Simulation summary

Q: What does r2SCAN+rVV10 give for a surface Ge atom (bonded to 3 Ge, and to Cl of the adsorbate; 0.6 Å below the adsorbate-free surface's top heavy atom) beside intact adsorbed HfCl4 on Ge(100)-p(2×2) (clean, buckled dimers) (adsorption density 0.78 nm⁻²)?
A: The d_min(Ge–Ge) is 2.48 Å, the Ge-Ge bond length (max) is 2.58 Å and the Ge–Cl(ads) bond length is 2.52 Å.

Q: What does r2SCAN+rVV10 give for a surface Ge atom (bonded to 3 Ge, and to Ru of the adsorbate; 1.2 Å below the adsorbate-free surface's top heavy atom) beside reacted RuO4 (split into O3Ru (on Ge and Si) and O (on Si)) on Si0.5Ge0.5(100)-(2×1), with one H on each dimer atom (coverage 0.82 per nm²) (remark: one random arrangement of the alloy; other products may be lower)?
A: The d_min(Ge–Ge) is 2.44 Å, the Ge-Ge bond length (max) is 2.49 Å and the Ge–Ru(ads) bond length is 2.55 Å.